r2SCAN+rVV10 predicts that AgCu₂Cl₆ (P1̄, no. 2) has an electron effective mass of 1.40 m_0. r2SCAN+rVV10 gives ordered BeI₀.₅Cl₁.₅ (Cm, no. 8) an electron effective mass of 0.69 m_0. r2SCAN+rVV10 gives Cs2SrEuBi2 (P-4m2) an electron effective mass of 0.25 m_0. DFT-r2SCAN predicts that Ca2OClF (C2/m) has an electron effective mass of 0.54 m_0. r2SCAN+rVV10 predicts that Sr₆TeSe₂S₃ (C2/m, no. 12) has an electron effective mass of 0.40 m_0. r2SCAN+rVV10 predicts that Rb₃PtO₂ (Pnnm, no. 58) has an electron effective mass of 19.00 m_0. DFT-r2SCAN gives BaZn₂Ti₂O₇ (Imm2, no. 44) an electron effective mass of 3.80 m_0. DFT-r2SCAN gives CaHf(BO₃)₂ (R3̄, no. 148) an electron effective mass of 1.70 m_0. r2SCAN+rVV10 predicts that C₁₂H₁₅ClO₃ (P2₁, no. 4) has an electron effective mass of 6.80 m_0. DFT-r2SCAN gives Ca₂TaN₃ (Cmce, no. 64) an electron effective mass of 0.51 m_0. DFT-r2SCAN predicts that MgRuSbO₆ (P4₂nm, no. 102) has an electron effective mass of 2.20 m_0. r2SCAN+rVV10 predicts that LiAlI₄ (I4̄, no. 82) has an electron effective mass of 0.92 m_0.